r2SCAN meta-GGA gives VCu [P21/m] an average Bader charge of V of 0.71 e and an average Bader charge of Cu of -0.71 e.

r2SCAN meta-GGA gives Zr6GaBi [Pm-3] an average Bader charge of Zr of 0.52 e, an average Bader charge of Ga of -1.54 e and an average Bader charge of Bi of -1.55 e.

r2SCAN meta-GGA gives NbPtAl [P63/mmc] an average Bader charge of Nb of 0.98 e, an average Bader charge of Pt of -2.69 e and an average Bader charge of Al of 1.71 e.

r2SCAN meta-GGA gives Ce2 O2 P1 [P-3m1] an average Bader charge of Ce of 2.04 e, an average Bader charge of P of -1.47 e and an average Bader charge of O of -1.30 e.

r²SCAN+rVV10 predicts that Sc1 Te8 Y6 [Fm-3m] has an average Bader charge of Y of 1.69 e, an average Bader charge of Sc of 1.59 e and an average Bader charge of Te of -1.47 e.

r2SCAN meta-GGA gives Si1 Ti1 Zr1 [P4/nmm] an average Bader charge of Zr of 1.33 e, an average Bader charge of Ti of 0.80 e and an average Bader charge of Si of -2.13 e.

r2SCAN meta-GGA predicts that In1 Sc1 Zr2 [Cmcm] has an average Bader charge of Sc of 1.19 e, an average Bader charge of Zr of 0.24 e and an average Bader charge of In of -1.68 e.

r2SCAN meta-GGA predicts that Pt3 Rh1 V12 [Pmmm] has an average Bader charge of V of 0.75 e, an average Bader charge of Rh of -2.01 e and an average Bader charge of Pt of -2.31 e.

r2SCAN meta-GGA gives BaCo4Ge6 [I-42m] an average Bader charge of Ba of 1.10 e, an average Bader charge of Co of -0.21 e and an average Bader charge of Ge of -0.04 e.

r2SCAN meta-GGA predicts that Au2 Pd2 Sc3 [C2/m] has an average Bader charge of Sc of 1.60 e, an average Bader charge of Pd of -1.02 e and an average Bader charge of Au of -1.37 e.

r²SCAN+rVV10 gives Mn1 Nb2 S6 [C2/m] an average Bader charge of Mn of 0.99 e, an average Bader charge of Nb of 1.89 e and an average Bader charge of S of -0.80 e.

r²SCAN+rVV10 gives C11H12N4 [P-1] an average Bader charge of C of 0.20 e, an average Bader charge of H of 0.09 e and an average Bader charge of N of -0.83 e.